First-principles data

low-density amorphous InGaZnO₄ (5.53 g/cm³), O atom (of those within 4 Å) whose 1s level changes most at an O vacancy (charge +2) | LAK with a full core hole on r2SCAN geometries (remark: such values missed their lab check; a learned potential made the glass; some sites include a lasting rearrangement of the glass) | O K-edge onset (σ = 0.25 Mb, 1 eV broadening, calibrated to expt. ZnO peak, avg. of 16 sites) 531.64 eV | oxygen K-edge X-ray absorption threshold, lowest of 16 sites, taken where the cross section reaches 0.25 Mb with 1 eV broadening and calibration against the measured peak of ZnO 530.29 eV | onset energy E_onset of the O K absorption edge at 0.25 Mb (largest of 16 site values, 1 eV broadening, calibrated against the measured ZnO peak) 532.99 eV | variability (1 SD) of the O K-edge absorption threshold across 16 sites 0.75 eV | normalized first moment of the O K-edge absorption spectrum over 528–548 eV (1 eV broadening, calibrated to the measured ZnO peak, 16-site average) 538.34 eV | O K-edge NEXAFS centroid position over 528–548 eV, lowest among 16 sites, after broadening by 1 eV and aligning to the peak measured for ZnO 537.92 eV
amorphous In-Ga-Zn oxide (In:Ga:Zn = 3:1:2), O atom (neighbours Zn at 1.90 Å (which has 4 O), In at 2.03 Å (6 O), In at 2.05 Å (6 O)), defect-free, quenched sample 4, rearranged to a lower form, 1 eV broadening, energy scale calibrated to ZnO's measured peak | LAK with a full core hole on r2SCAN geometries (remark: such values missed their lab check; a learned potential made the glass) | O K-edge absorption threshold (taken at a cross-section of 0.25 Mb) 531.51 eV | centroid energy of the O K-edge absorption spectrum between 528 and 548 eV 538.23 eV | energy position of peak 1 of 2 in the O K-edge X-ray absorption near-edge structure 533.2 eV | O K-edge NEXAFS peak energy (2nd peak out of 2) 539.0 eV
amorphous In-Ga oxide (In:Ga = 1:1), O atom (neighbours Ga at 1.88 Å (which has 4 O), In at 2.21 Å (6 O), In at 2.22 Å (6 O), In at 2.36 Å (6 O)), defect-free, quenched sample 3, 1 eV broadening, energy scale calibrated to ZnO's measured peak | LAK with a full core hole on r2SCAN geometries (remark: such values missed their lab check; a learned potential made the glass) | O K-edge absorption threshold (taken at a cross-section of 0.25 Mb) 532.52 eV | centroid energy of the O K-edge absorption spectrum between 528 and 548 eV 537.95 eV | energy position of peak 1 of 2 in the O K-edge X-ray absorption near-edge structure 534.5 eV | O K-edge NEXAFS peak energy (2nd peak out of 2) 537.0 eV
amorphous In-Zn oxide (In:Zn = 1:1), O atom (of a hydroxyl; neighbours In at 2.15 Å (which has 6 O), In at 2.16 Å (5 O), In at 2.64 Å (6 O); H at 0.970 Å; 0.97 Å from the defect) at interstitial H (charge +1; as a hydroxyl; nearest metals In at 2.5 Å, In at 2.6 Å, In at 2.9 Å, In at 3.2 Å and Zn at 3.2 Å), 1 eV broadening, energy scale calibrated to ZnO's measured peak | r2SCAN with half a core hole (remark: such values missed their lab check; a learned potential made the glass; includes a lasting rearrangement of the glass) | O K-edge absorption threshold (taken at a cross-section of 0.25 Mb) 533.54 eV | centroid energy of the O K-edge absorption spectrum between 528 and 548 eV 539.73 eV | energy position of peak 1 of 2 in the O K-edge X-ray absorption near-edge structure 536.3 eV | O K-edge NEXAFS peak energy (2nd peak out of 2) 541.5 eV
amorphous indium gallium zinc oxide with an atomic ratio of In:Ga:Zn = 4:2:3, O atom (neighbours Ga at 1.94 Å (which has 5 O), Ga at 2.00 Å (5 O), In at 2.18 Å (5 O), In at 2.22 Å (6 O)), defect-free, quenched sample 1, 1 eV broadening, energy scale calibrated to ZnO's measured peak | r2SCAN with a full core hole (remark: such values missed their lab check; a learned potential made the glass) | O K-edge absorption threshold (taken at a cross-section of 0.25 Mb) 532.24 eV | centroid energy of the O K-edge absorption spectrum between 528 and 548 eV 538.92 eV | energy position of peak 1 of 4 in the O K-edge X-ray absorption near-edge structure 534.0 eV | O K-edge NEXAFS peak energy (2nd peak out of 4) 537.8 eV | hν at O K-edge XAS peak 3 of 4 541.0 eV | photon energy of the 4th of 4 absorption maxima at the oxygen K edge 547.1 eV
amorphous In-Ga-Zn oxide (In:Ga:Zn = 1:2:1), O atom (of a hydroxyl; neighbours Zn at 1.92 Å (which has 4 O), Zn at 1.99 Å (5 O); H at 0.964 Å; 0.96 Å from the defect) at interstitial H (charge +1; as a hydroxyl; nearest metals Zn at 2.4 Å, Zn at 2.5 Å, Zn at 2.7 Å, Ga at 3.1 Å and Ga at 3.1 Å), 1 eV broadening, energy scale calibrated to ZnO's measured peak | LAK with a full core hole on r2SCAN geometries (remark: such values missed their lab check; a learned potential made the glass) | O K-edge absorption threshold (taken at a cross-section of 0.25 Mb) 532.90 eV | centroid energy of the O K-edge absorption spectrum between 528 and 548 eV 539.04 eV | energy position of peak 1 of 2 in the O K-edge X-ray absorption near-edge structure 535.5 eV | O K-edge NEXAFS peak energy (2nd peak out of 2) 539.5 eV
amorphous In-Ga-Zn oxide (In:Ga:Zn = 1:1:4), O atom (neighbours Ga at 1.82 Å (which has 4 O), Zn at 1.97 Å (4 O), In at 2.08 Å (6 O)), defect-free, quenched sample 4, 1 eV broadening, energy scale calibrated to ZnO's measured peak | LAK with a full core hole on r2SCAN geometries (remark: such values missed their lab check; a learned potential made the glass) | O K-edge absorption threshold (taken at a cross-section of 0.25 Mb) 531.87 eV | centroid energy of the O K-edge absorption spectrum between 528 and 548 eV 538.53 eV | energy position of peak 1 of 4 in the O K-edge X-ray absorption near-edge structure 534.4 eV | O K-edge NEXAFS peak energy (2nd peak out of 4) 537.1 eV | hν at O K-edge XAS peak 3 of 4 541.1 eV | photon energy of the 4th of 4 absorption maxima at the oxygen K edge 545.5 eV
amorphous indium gallium zinc oxide with an atomic ratio of In:Ga:Zn = 5:1:3, O atom (neighbours Ga at 1.82 Å (which has 4 O), In at 2.08 Å (5 O), In at 2.18 Å (6 O)), defect-free, quenched sample 3, 1 eV broadening, energy scale calibrated to ZnO's measured peak | r2SCAN with a full core hole (remark: such values missed their lab check; a learned potential made the glass) | O K-edge absorption threshold (taken at a cross-section of 0.25 Mb) 531.66 eV | centroid energy of the O K-edge absorption spectrum between 528 and 548 eV 538.71 eV | energy position of peak 1 of 4 in the O K-edge X-ray absorption near-edge structure 533.7 eV | O K-edge NEXAFS peak energy (2nd peak out of 4) 537.1 eV | hν at O K-edge XAS peak 3 of 4 541.4 eV | photon energy of the 4th of 4 absorption maxima at the oxygen K edge 544.3 eV
amorphous indium gallium zinc oxide with an atomic ratio of In:Ga:Zn = 1:3:6, O atom (neighbours Ga at 1.92 Å (which has 4 O), Zn at 1.99 Å (4 O), Zn at 2.01 Å (4 O), Zn at 2.07 Å (4 O); 2.55 Å from the defect) at an O vacancy (charge +2; the missing O was bonded to 4 Zn; nearest metals Zn at 2.2 Å, Zn at 2.3 Å, Zn at 2.5 Å, Zn at 2.6 Å and Zn at 2.7 Å), 1 eV broadening, energy scale calibrated to ZnO's measured peak | r2SCAN with half a core hole (remark: such values missed their lab check; a learned potential made the glass) | O K-edge absorption threshold (taken at a cross-section of 0.25 Mb) 531.94 eV | centroid energy of the O K-edge absorption spectrum between 528 and 548 eV 538.88 eV | energy position of peak 1 of 3 in the O K-edge X-ray absorption near-edge structure 535.2 eV | O K-edge NEXAFS peak energy (2nd peak out of 3) 538.1 eV | hν at O K-edge XAS peak 3 of 3 542.2 eV
amorphous indium gallium zinc oxide with an atomic ratio of In:Ga:Zn = 3:1:1, O atom (neighbours Ga at 1.90 Å (which has 5 O), Zn at 1.91 Å (4 O), Zn at 2.12 Å (5 O), In at 2.16 Å (6 O)), defect-free, quenched sample 1, 1 eV broadening, energy scale calibrated to ZnO's measured peak | LAK with a full core hole on r2SCAN geometries (remark: such values missed their lab check; a learned potential made the glass) | O K-edge absorption threshold (taken at a cross-section of 0.25 Mb) 532.55 eV | centroid energy of the O K-edge absorption spectrum between 528 and 548 eV 538.37 eV | energy position of peak 1 of 2 in the O K-edge X-ray absorption near-edge structure 535.6 eV | O K-edge NEXAFS peak energy (2nd peak out of 2) 539.9 eV
amorphous indium gallium zinc oxide with an atomic ratio of In:Ga:Zn = 1:1:2, O atom (neighbours Zn at 1.92 Å (which has 4 O), Zn at 1.97 Å (6 O), In at 2.12 Å (5 O), Ga at 2.17 Å (6 O); 2.95 Å from the defect) at an O vacancy (charge 0; the missing O was bonded to 1 In, 1 Ga and 2 Zn; nearest metals Zn at 1.8 Å, Ga at 2.1 Å, In at 2.5 Å, Zn at 2.6 Å and Zn at 2.9 Å), 1 eV broadening, energy scale calibrated to ZnO's measured peak | LAK with a full core hole on r2SCAN geometries (remark: such values missed their lab check; a learned potential made the glass) | O K-edge absorption threshold (taken at a cross-section of 0.25 Mb) 531.36 eV | centroid energy of the O K-edge absorption spectrum between 528 and 548 eV 538.67 eV | energy position of peak 1 of 3 in the O K-edge X-ray absorption near-edge structure 535.2 eV | O K-edge NEXAFS peak energy (2nd peak out of 3) 538.6 eV | hν at O K-edge XAS peak 3 of 3 546.6 eV
amorphous indium gallium zinc oxide with an atomic ratio of In:Ga:Zn = 10:1:1, O atom (neighbours Zn at 1.94 Å (which has 4 O), Ga at 1.99 Å (5 O), In at 2.19 Å (6 O), In at 2.37 Å (6 O); 1.52 Å from the defect) at an O vacancy (charge +2; the missing O was bonded to 3 In and 1 Zn; nearest metals Zn at 2.1 Å, In at 2.2 Å, In at 2.3 Å, In at 2.3 Å and Ga at 3.4 Å), 1 eV broadening, energy scale calibrated to ZnO's measured peak | LAK with a full core hole on r2SCAN geometries (remark: such values missed their lab check; a learned potential made the glass) | O K-edge absorption threshold (taken at a cross-section of 0.25 Mb) 532.10 eV | centroid energy of the O K-edge absorption spectrum between 528 and 548 eV 538.40 eV | energy position of peak 1 of 2 in the O K-edge X-ray absorption near-edge structure 534.4 eV | O K-edge NEXAFS peak energy (2nd peak out of 2) 539.6 eV
amorphous indium gallium zinc oxide with an atomic ratio of In:Ga:Zn = 4:1:1, O atom (of a hydroxyl; neighbours In at 2.20 Å (which has 6 O), Zn at 2.23 Å (4 O), In at 2.33 Å (6 O); H at 0.974 Å; 0.97 Å from the defect) at interstitial H (charge +1; as a hydroxyl; nearest metals In at 2.6 Å, Zn at 2.6 Å, In at 2.7 Å, In at 2.8 Å and Ga at 3.2 Å), 1 eV broadening, energy scale calibrated to ZnO's measured peak | r2SCAN with a full core hole (remark: such values missed their lab check; a learned potential made the glass) | O K-edge absorption threshold (taken at a cross-section of 0.25 Mb) 533.47 eV | centroid energy of the O K-edge absorption spectrum between 528 and 548 eV 538.98 eV | energy position of peak 1 of 3 in the O K-edge X-ray absorption near-edge structure 535.2 eV | O K-edge NEXAFS peak energy (2nd peak out of 3) 540.0 eV | hν at O K-edge XAS peak 3 of 3 546.9 eV
amorphous In-Ga-Zn oxide (In:Ga:Zn = 1:3:2), O atom (neighbours Ga at 1.87 Å (which has 4 O), Ga at 1.88 Å (4 O), Ga at 2.04 Å (5 O)), defect-free, quenched sample 2, 1 eV broadening, energy scale calibrated to ZnO's measured peak | r2SCAN with a full core hole (remark: such values missed their lab check; a learned potential made the glass) | O K-edge absorption threshold (taken at a cross-section of 0.25 Mb) 532.92 eV | centroid energy of the O K-edge absorption spectrum between 528 and 548 eV 538.46 eV | energy position of peak 1 of 2 in the O K-edge X-ray absorption near-edge structure 535.0 eV | O K-edge NEXAFS peak energy (2nd peak out of 2) 543.2 eV
amorphous Ga₂O₃ (a-Ga₂O₃), O atom (neighbours Ga at 1.84 Å (which has 4 O), Ga at 1.84 Å (4 O), Ga at 2.00 Å (5 O)), defect-free, quenched sample 4, 1 eV broadening, energy scale calibrated to ZnO's measured peak | LAK with a full core hole on r2SCAN geometries (remark: such values missed their lab check; a learned potential made the glass) | O K-edge absorption threshold (taken at a cross-section of 0.25 Mb) 532.74 eV | centroid energy of the O K-edge absorption spectrum between 528 and 548 eV 538.87 eV | energy position of peak 1 of 3 in the O K-edge X-ray absorption near-edge structure 534.3 eV | O K-edge NEXAFS peak energy (2nd peak out of 3) 536.0 eV | hν at O K-edge XAS peak 3 of 3 539.3 eV
amorphous In₂O₃ (a-In₂O₃), O atom (neighbours In at 2.06 Å (which has 6 O), In at 2.07 Å (5 O), In at 2.23 Å (6 O)), defect-free, quenched sample 4, 1 eV broadening, energy scale calibrated to ZnO's measured peak | r2SCAN with half a core hole (remark: such values missed their lab check; a learned potential made the glass) | O K-edge absorption threshold (taken at a cross-section of 0.25 Mb) 531.03 eV | centroid energy of the O K-edge absorption spectrum between 528 and 548 eV 538.21 eV | energy position of peak 1 of 2 in the O K-edge X-ray absorption near-edge structure 533.8 eV | O K-edge NEXAFS peak energy (2nd peak out of 2) 537.5 eV
amorphous indium gallium zinc oxide with an atomic ratio of In:Ga:Zn = 2:1:1, O atom (of a hydroxyl; neighbours In at 2.20 Å (which has 5 O), In at 2.27 Å (6 O), In at 2.42 Å (6 O); H at 0.970 Å; 0.97 Å from the defect) at interstitial H (charge +1; as a hydroxyl; nearest metals In at 2.6 Å, In at 2.7 Å, In at 2.7 Å, Zn at 2.8 Å and Ga at 3.2 Å), 1 eV broadening, energy scale calibrated to ZnO's measured peak | r2SCAN with half a core hole (remark: such values missed their lab check; a learned potential made the glass) | O K-edge absorption threshold (taken at a cross-section of 0.25 Mb) 533.14 eV | centroid energy of the O K-edge absorption spectrum between 528 and 548 eV 539.83 eV | energy position of peak 1 of 4 in the O K-edge X-ray absorption near-edge structure 535.1 eV | O K-edge NEXAFS peak energy (2nd peak out of 4) 537.6 eV | hν at O K-edge XAS peak 3 of 4 539.4 eV | photon energy of the 4th of 4 absorption maxima at the oxygen K edge 544.3 eV
amorphous indium gallium zinc oxide with an atomic ratio of In:Ga:Zn = 5:1:6, O atom (neighbours Zn at 1.97 Å (which has 4 O), Zn at 1.97 Å (4 O), In at 2.09 Å (5 O), In at 2.15 Å (5 O)), defect-free, quenched sample 2, 1 eV broadening, energy scale calibrated to ZnO's measured peak | LAK with a full core hole on r2SCAN geometries (remark: such values missed their lab check; a learned potential made the glass) | O K-edge absorption threshold (taken at a cross-section of 0.25 Mb) 532.19 eV | centroid energy of the O K-edge absorption spectrum between 528 and 548 eV 538.35 eV | energy position of peak 1 of 4 in the O K-edge X-ray absorption near-edge structure 533.5 eV | O K-edge NEXAFS peak energy (2nd peak out of 4) 535.0 eV | hν at O K-edge XAS peak 3 of 4 537.4 eV | photon energy of the 4th of 4 absorption maxima at the oxygen K edge 546.7 eV
amorphous In-Ga mixed oxide with a molar In-to-Ga ratio of 3:1, O atom (neighbours In at 2.07 Å (which has 5 O), In at 2.10 Å (5 O), In at 2.43 Å (6 O), In at 2.43 Å (6 O)), defect-free, quenched sample 3, 1 eV broadening, energy scale calibrated to ZnO's measured peak | r2SCAN with a full core hole (remark: such values missed their lab check; a learned potential made the glass) | O K-edge absorption threshold (taken at a cross-section of 0.25 Mb) 531.48 eV | centroid energy of the O K-edge absorption spectrum between 528 and 548 eV 537.87 eV | energy position of peak 1 of 4 in the O K-edge X-ray absorption near-edge structure 533.0 eV | O K-edge NEXAFS peak energy (2nd peak out of 4) 535.3 eV | hν at O K-edge XAS peak 3 of 4 538.4 eV | photon energy of the 4th of 4 absorption maxima at the oxygen K edge 543.1 eV